## non-crystalline In-Zn oxide of metal composition In:Zn = 2:1, In atom (bonded to 5 O; to 6 O without the defect; 2.18 Å from the defect) at an O vacancy (charge +2; the missing O was bonded to 3 In and 1 Zn; nearest metals In at 2.1 Å, In at 2.2 Å, Zn at 2.3 Å, In at 2.7 Å and Zn at 3.2 Å)
r²SCAN results
remark: such values missed their lab check, which had only other elements; a learned potential made the glass; includes a lasting rearrangement of the glass
¹¹⁵In nuclear quadrupole coupling constant (C_Q): 239 MHz
quadrupole asymmetry parameter η: 0.28

## amorphous InGaZnO_x (In/Ga/Zn molar ratio 2/1/1), In atom (bonded to 6 O at 2.13 to 2.65 Å), defect-free, quenched sample 6
r²SCAN with semicore states results
remark: such values missed their lab check, which had only other elements; a learned potential made the glass
¹¹⁵In nuclear quadrupole coupling constant (C_Q): -133 MHz